Calculated properties

At the ωB97M-V with measured sublimation enthalpies level, the reaction 1/2 [RhCl(PF3)2]2(g) + 1/6 SiH4(g) → Rh(s) + 2 PF3(g) + 1/6 SiCl2(g) + 2/3 HCl(g) (remark: this method missed its lab check) shows an enthalpy of reaction at 298 K of 0.61 eV.

At the r2SCAN level, an O atom (bonded to 1 Ga and 2 Zn; to 1 Ga and 3 Zn without the defect; 2.82 Å from the defect) at an O vacancy (charge +2; the missing O was bonded to 1 Ga and 3 Zn; nearest metals Ga at 2.1 Å, Zn at 2.7 Å, Zn at 2.8 Å, Zn at 2.9 Å and Ga at 3.2 Å) in amorphous Ga-Zn oxide (Ga:Zn = 1:1) (remark: not checked against measurements; a learned potential made the glass; includes a lasting rearrangement of the glass; without the cell's charged background, about 0.2 eV higher per unit of positive charge; with the core hole its sign may differ) shows an O 1s binding energy shift without final-state effects, relative to the O average in the defect-free film of -0.52 eV and an initial-state contribution to the O 1s binding energy shift, referenced to the same atom with no defect present of -0.47 eV.

According to r²SCAN molecular dynamics, the recoil ejection of HfF from the surface of amorphous HfO2 with 6.7 OH per nm², then with OH replaced by F at 6.7 per nm² (kick along the outward normal to the group HfF as a whole with ligands that it shared with its neighbours, which has 4 Hf-O, 2 Hf-F and 1 F-Hf bonds to the surface and whose Hf lies 3.49 Å below the highest atom, 1.19 nm² cell at 0 K, one trajectory after a recoil of 25.7 eV) (remark: a learned potential made the glass) has a potential energy change at 10.27 fs of 2.01 eV, a potential energy change at 21.75 fs of 4.98 eV, a potential energy change at 34.23 fs of 6.84 eV, a potential energy change at 47.89 fs of 7.38 eV, a potential energy change at 61.44 fs of 9.14 eV and a potential energy change at 78.47 fs of 9.17 eV.

According to r²SCAN+rVV10 with HSE06 band edges, Mo incorporated on the Ge sublattice in Ge4SeS3 (space group P-1, #2) (an ordered alloy, on the 2i site with 3 S neighbours at a mean 2.44 Å, in the growth that favours it most, with chemical potentials relative to the elements of -1.78 eV for Mo and 0 eV for Ge) (remark: not checked against measurements) has a defect formation energy ΔH_D,q (q = +1, E_F = E_V) of 1.92 eV, a defect formation energy ΔH_D,q (q = 0, E_F = E_V) of 2.63 eV, a defect formation energy ΔH_D,q (q = -1, E_F = E_V) of 3.66 eV, a defect formation energy ΔH_D,q (q = -2, E_F = E_V) of 4.89 eV and a defect formation energy at mid-gap of 2.63 eV.

According to LC-ωPBE-D3(BJ)/SMD//B3LYP-D4, the aqueous cleavage of the Si-O bond of Si(OH)2-O in the ring Si(OH)2O(SiH2O)2 (a cluster model of strained SiO2) by two HF (3 further explicit waters, etchant at 1 mol/L, its parts already together, associative path) (remark: this method missed its lab check) has a Gibbs free energy of association of the separated reactants into the reactant complex at 25 °C of 28.4 kJ/mol, a Gibbs free energy of the first transition state (Si-F bond formation) relative to the separated reactants at 25 °C of 55.0 kJ/mol, a free energy of the adduct intermediate relative to the isolated reactants at 25 °C of 45.1 kJ/mol, a G(TS2) − ΣG(isolated reactants) for Si–O bond breaking with 3 H transfers at 25 °C of 51.1 kJ/mol and a G_rel of the product complex (25 °C, reference: infinitely separated reactants) of 5.7 kJ/mol.

At the r2SCAN level, a pair made of Hf incorporated on the Al sublattice and Zr incorporated on the Al sublattice in alpha-alumina (charge -2) shows a mean Bader charge per atom for 2 O atoms lying 1.7 Å from the defect center of -1.56 e, a Bader atomic charge at a single O site (distance to defect centre: 2.5 Å) of -1.62 e, a Bader atomic charge at a single O site (distance to defect centre: 2.6 Å) of -1.64 e, a Bader atomic charge at a single Al site (distance to defect centre: 2.6 Å) of 2.41 e, a mean Bader charge per atom for 2 O atoms lying 2.7 Å from the defect center of -1.63 e and a Bader atomic charge at a single Al site (distance to defect centre: 2.9 Å) of 2.50 e.

At the rev-vdW-DF2 level, the elementary step SiH3Cl(ads) → SiH3(ads) + Cl(ads) on PF3-precovered (2.9 nm⁻²) δ-Ni2Si(100) with Ni termination, indexed in the b < a < c setting (1.05 nm² cell) (remark: this method missed its lab check on clean surfaces' barriers; an adsorbed state may be short-lived; it may split as it lands; the barrier may be too high, as the path starts above the reactants' lowest state; the layer rearranges into a higher form than its reference, and a lower one may exist) shows a forward activation barrier from the adsorbed reactant of 0.64 eV.

At the r²SCAN on r²SCAN+rVV10 geometries level, intact adsorbed AlCl3 on bare alpha-quartz SiO2 (0001) with a siloxane (Si–O–Si) bridged termination (coverage 0.70 per nm²) shows an adsorbate-induced VL shift vs. the surface before adsorption of 0.83 eV.

According to PBEsol on r²SCAN geometries, W incorporated on the Zr sublattice in zirconium disilicide (space group Cmcm, #63) (remark: not checked against measurements) has a W impurity formation energy, referenced to bulk W and bulk Zr of 2.74 eV.

According to r2SCAN, an In atom (neighbours O at 2.09, 2.10, 2.12 and 2.14 Å; nearest metal Ga at 3.00 Å; 2.56 Å from the defect) at an O vacancy with one H 3.9 Å away (charge 0; as H on metal; the missing O was bonded to 1 In and 2 Ga; the metals nearest to the vacant site are Ga at 1.4 Å, In at 2.2 Å, In at 2.5 Å, In at 2.6 Å and In at 3.6 Å) in non-crystalline In-Ga oxide of metal composition In:Ga = 3:1 (remark: not checked against measurements; a learned potential made the glass; this method's Ga and In couplings were 30 to 70% too small in two measured radicals; the isotropic part lacks core polarization; this form is never the stable one in HSE06) has a ¹¹⁵In Fermi contact hyperfine coupling of 252 MHz, a smallest-magnitude eigenvalue of the In-115 hyperfine matrix of 233 MHz, a principal value of A(¹¹⁵In) with the second-largest magnitude of 235 MHz and a ¹¹⁵In A-tensor principal value (largest by absolute value) of 287 MHz.

According to ωB97M-V/C-PCM//B3LYP-D4, the aqueous cleavage of the Ge-Ge bond of Ge(OH)-Ge at a corner of a ten-atom cage cut from germanium and capped with H, as on a (111) face (a cluster model of germanium) by HF (3 further explicit waters, etchant at 1 mol/L, associative path) (remark: this method missed its lab check; no saddle was found, so a constrained structure stands in for it) has a Gibbs free energy ΔG at 25 °C of the second transition state, in which the Ge–Ge bond breaks, referenced to infinitely separated reactants of 138.2 kJ/mol.

According to PBEsol ΔSCF on r²SCAN+rVV10 geometries, a surface Zr atom (bonded to 4 O, and to Cl of the adsorbate; 0.5 Å below the adsorbate-free surface's top heavy atom) beside reacted MoO2Cl2 (split into ClMoO2 (on O and Zr) and Cl (on Zr)) on clean m-ZrO2(001) (coverage 0.93 per nm²) (remark: its lab check passed, but had no case like this; the surface is metastable, as it has a lower form; its calibration, in a metal, may not carry over; other products may be lower; less sure for a transition metal in a compound) has a Zr 3d5/2 binding energy (referenced to the vacuum level of the adsorbate-free surface, calibrated to one measured line) of 187.00 eV.

According to r²SCAN molecular dynamics, the recoil ejection of NH3 from the surface of mixed NH2/NH3-terminated AlN(0001), 3:1 NH2:NH3 over the top Al atoms (kick along the outward normal to the group NH3 as a whole, which has 1 N-Al bond to the surface and whose N lies 0.61 Å below the highest atom, 1.00 nm² cell at 0 K, one trajectory after a recoil of 2.618 eV) (remark: may be off, as the trajectory didn't conserve energy well) has an outward z-displacement of NH3 at time 154.3 fs of 3.51 Å.

According to r²SCAN-D4//ωB97X-D3(BJ), the gas-phase protolysis TiHCpCl2 + H2 → TiH2CpCl + HCl (remark: the same calculation in ωB97M-V missed its lab check on activation energies; the saddle lies below the separated products) has a ΔH‡ (298 K, singlet path, vs. separated reactants) of 176.0 kJ/mol.

At the HSE06 (partly with r²SCAN force constants) + T-matrix and Boltzmann transport level, Zr incorporated on the Ga sublattice in indium gallium zinc oxide (space group R3m, #160) (ordered model, charge +1, no free-carrier scattering, 1e20 defects/cm³) (remark: the same calculation in r2SCAN missed its lab check on dopants that give free carriers; the defect's scattering is probably a little low; the real, disordered material conducts heat much less well) shows a mean defect-induced phonon scattering rate at 0.5 THz of 0.0049 ns⁻¹, a mean defect-induced phonon scattering rate at 1.5 THz of 0.48 ns⁻¹ and a mean defect-induced phonon scattering rate at 4 THz of 27 ns⁻¹.

At the HSE06 level, O on N's site next to interstitial H in wurtzite GaN (space group P63mc) (net spin 1 μB at charge +1 and 0 μB at charge 0, in a metastable form at charge 0) (remark: one charge is never the lowest (negative U); the pair isn't bound at some charges; such energies were too low in their lab check) shows a vertical optical ionization energy, electron to the conduction band, initial charge state 0 of 1.23 eV and an E_em for hole capture at q = 0 (vertical, if radiative) of 1.98 eV.

At the r2SCAN level, an excess P atom in non-crystalline Cu50Zr50 (relaxed from the largest voids, mean over sites) (remark: a learned potential made the glass) shows an atomic magnetic moment of P at a local energy minimum of 0 μB and a shortest P–X distance (X = any atom), relaxed geometry of 2.37 Å.

According to PBEsol, the band of the Ge-H stretch of GeH bonded to Ge and two Si (one mode per cell) at the reacting site after the step Ge2H6(g) → Ge2H5* + H* (at the two atoms of one dimer (bare Ge and bare Ge)) on otherwise H-covered Si(001)-2×1 (2.4 nm² cell) (remark: the product may have lower forms) has an average interatomic distance in the bonds that stretch of 1.547 Å.

According to DD-PBE0 on HSE06 geometries, Al on Zr's site next to Y on Zr's site in HfZrO4 (space group Pc) (polar orthorhombic phase, Hf and Zr in alternate (001) planes, charge -1, spin 1/2, about C1 symmetry, nucleus: O with 1 Al at 2.00 Å, 1 Zr at 2.06 Å and 1 Hf at 2.17 Å, 2.3 Å from the atom with the most spin) (remark: this charge is never the stable one) has an isotropic hyperfine parameter a for ¹⁷O of -45.7 MHz, a uniaxial hyperfine constant b of the oxygen-17 nucleus (A∥ = a + 2b) of -39.6 MHz, a ¹⁷O quadrupole coupling constant of -3.04 MHz and a site spin magnetisation (Voronoi-cell integration) of 0.240 electrons.

At the r²SCAN+rVV10 level, the ligand transfer F* + Zn(C2H5)2 → C2H5* + ZnF(C2H5), which hands C2H5 to a top Zn atom (originally bonded to 4 F and 1 O) on fluorinated w-ZnO(10-10) (11.9 F/nm²) (1.34 nm² cell) (remark: this method missed its lab check on barriers; a more strongly bound state lies off this path; its electronic state is in doubt; other bonds change too; the saddle may be that of another motion; the surface is metastable, as it has a lower form) shows an overall barrier including desorption (largest rise from any state to a later one) of 1.06 eV.

According to r²SCAN + Kubo-Greenwood on PBEsol geometries, random substitution of ruthenium by zinc in ruthenium aluminide (space group Pm-3m, #221) (2.8 per 100 lattice sites, or 6% of the Ru sites, atoms at rest, averaged over directions) has a ρ_0 of 16.8 micro-ohm cm and a residual resistivity per unit defect concentration of 5.9 μΩ cm per % of sites.

According to r2SCAN, a Ga atom (bonded to 4 O; to 5 O without the defect; 3.45 Å from the defect) at interstitial H (charge -1; as a hydroxyl; nearest metals Ga at 2.4 Å, Ga at 2.5 Å, Ga at 2.8 Å, Ga at 3.0 Å and Ga at 3.0 Å) in glassy Ga2O3 (remark: such values missed their lab check; a learned potential made the glass; metals trap two of the electrons; includes a lasting rearrangement of the glass) has a ⁷¹Ga quadrupolar coupling constant C_Q of 21.8 MHz and an asymmetry η_Q of the quadrupole coupling tensor of 0.34.

At the DLPNO-CCSD(T)/CBS//B3LYP-D4 plus ωB97M-V/SMD solvation level, aqueous HF/HCl etching of the Si-O bond of Si(OH)2F-OH (3 further explicit waters, etchant at 1 mol/L, its parts already together, associative path) (remark: this method missed its lab check; in ωB97M-V/SMD it lies below a neighboring minimum, so is no barrier from that side) shows a Gibbs free energy of the second transition state (H transfer) relative to the separated reactants at 25 °C of 22.2 kJ/mol.

At the optB88-vdW//rev-vdW-DF2 level, the reaction ScCp2Cl(g) + 5/2 SiH2Cl2(g) → ScSi(s) + 3/2 SiCl4(g) + 2 CpH(g) + 3/2 H2(g) (remark: this method missed its lab check, putting depositions too far uphill) shows a ΔE_el for the reaction of 1.87 eV, a reaction free energy ΔG(T = 200 °C, p_i = 1 bar for each gas) of 1.20 eV, a reaction free energy ΔG(T = 300 °C, p_i = 1 bar for each gas) of 1.06 eV and a reaction free energy ΔG(T = 400 °C, p_i = 1 bar for each gas) of 0.92 eV.

At the HSE06 level, Sc incorporated on the Sn sublattice in tetragonal rutile tin dioxide (charge 0, spin 1/2, about Cs symmetry, nucleus: Sn with 6 O at 2.00 to 2.16 Å, 2.16 Å from the atom with the most spin) shows a site spin magnetisation (Voronoi-cell integration) of -0.006 electrons, a s-projected spin magnetization within the atom's PAW sphere of -0.003 electrons, an atomic p spin population ρ_p (PAW sphere) of -0.006 electrons, an atomic d spin population ρ_d (PAW sphere) of -0.003 electrons and an atomic f spin population ρ_f (PAW sphere) of 0.001 electrons.

At the r²SCAN+rVV10//rev-vdW-DF2 level, NH2NH on acac-precovered Ru(10-15) (1.8 acac/nm²) (1.69 nm² cell, acac: acetylacetonate) (remark: the same calculation in rev-vdW-DF2 missed its lab check on clean surfaces; the clean surface's cell may differ in width) shows a ΔE_ads relative to the clean surface (positive = weaker adsorption) of -0.20 eV.

At the RPBE level, zirconium nitride (space group Fm-3m, #225) (under a constant hydrostatic tension of 2 GPa, in tension along [111], other stresses relaxed, stress and strain counted from the hydrostatic state) shows a true stress σ at a tensile strain of 15% of 41.9 GPa and a true stress σ at a tensile strain of 17.5% of 48.0 GPa.

According to r2SCAN, H interstitial in amorphous In-W-O (In:W = 14:1) (156-atom sample no. 4, Fermi level at the conduction band minimum, against ½H2) (remark: a learned potential made the glass; not checked against measurements; the trap may ionise in a larger cell; includes a lasting rearrangement of the glass) has an energy of formation at the most favourable site as a hydroxyl group with two neighbouring trapped electrons (charge -1) of 0.02 eV.

According to ωB97M-V//ωB97X-D3(BJ), an intermediate in the gas-phase ligand-exchange reaction TaH2F3 + BH3 → TaH3F2 + BH2F (singlet, with both the old and the new bonds) (remark: not checked against measurements) has a ΔH(298 K) relative to separated reactants of -74.1 kJ/mol.

At the r2SCAN level, a Ga atom (bonded to 5 O; 3.57 Å from the defect) at an O vacancy holding one H (charge +1; as H on metal; the missing O was bonded to 2 In and 1 Ga; nearest metals In at 2.0 Å, Ga at 2.0 Å, In at 2.1 Å, Ga at 3.2 Å and Zn at 3.6 Å) in amorphous InGaZnO_x (In/Ga/Zn molar ratio 2/1/2) (remark: such values missed their lab check; a learned potential made the glass; includes a lasting rearrangement of the glass; the sign means little, as η is near 1) shows a ⁷¹Ga quadrupolar coupling constant C_Q of -16.7 MHz and an asymmetry η_Q of the quadrupole coupling tensor of 0.95.

According to r²SCAN+rVV10, a C atom (in C5H16NSi, which has no bond to the surface; bonded to 3 H and Si; C-Si 1.86 Å) of reacted SiMe3(NMe2) (turned into C5H16NSi (with H from the slab, with no bond to the surface)) on GaAs(100)-(2×2), ending in As dimers with one H each (coverage 0.78 per nm²) (remark: other products may be lower) has a d(C–H) of 1.09 Å and a height relative to the topmost heavy atom of the surface before adsorption of 5.0 Å.

At the r2SCAN level, interstitial Se in zinc-blende ZnSe (space group F-43m) (charge 0) shows a mean Bader charge per atom for 2 Se atoms lying 1.2 Å from the defect center of -0.47 e, a mean Bader charge per atom for 2 Zn atoms lying 2.6 Å from the defect center of 0.82 e, a mean Bader charge per atom for 2 Zn atoms lying 3.0 Å from the defect center of 0.78 e, a mean Bader charge per atom for 2 Se atoms lying 3.8 Å from the defect center of -0.78 e, a mean Bader charge per atom for 2 Se atoms lying 4.1 Å from the defect center of -0.79 e and a mean Bader charge per atom for 4 Se atoms lying 4.2 Å from the defect center of -0.79 e.